First-principles data

Crystal & Space group & Case & Theory & Result & experiment \\
\hline
Hf$_6$InN & R$\bar{3}$ & - & HSE & density of states N(E) averaged over approximately E$_F$ ± 0.4 eV 0.528 states/eV per atom & - \\
Sc$_6$CoAg$_2$ & Amm2 & neutral Sc vacancy (VSc) (site 4 of 4), supercell of 27 atoms & HSE & density of states N(E) averaged over approximately E$_F$ ± 0.4 eV 0.897 states/eV per atom & - \\
Ca2IrRh3 & R-3m & neutral Rh vacancy, 24-atom cell, from the pure elements & r²SCAN & defect formation energy 1.49 eV & - \\
Ag$_8$Zn$_2$Ga & - & (001)-oriented film, ~12 Å thick, indexed on the ordered crystal's axes & GGA-PBEsol & workfunction 4.26 eV & - \\
(001) Co$_2$Pt surface & I4$_1$/amd & 16.4 Å thin film & GGA-PBEsol & surface formation energy 2.37 J m⁻² & - \\
(100) Ba$_2$PbF$_6$ surface & Immm & 4.3 Å thin film & HSE & ionization potential 7.03 eV & - \\
SrCa3Rh & P-1 & (001) surface, 7.0 Å film & GGA-PBEsol & surface formation energy 0.54 J m⁻² & - \\
(110) MnCu$_2$Al Heusler alloy surface & - & 6.2 Å thin film & PBEsol+DMFT & calculated E$_{gap}$ 0.00 eV & bulk MnCu2Al (Heusler, Fm-3m): band gap = 0 eV (metallic, no gap) \\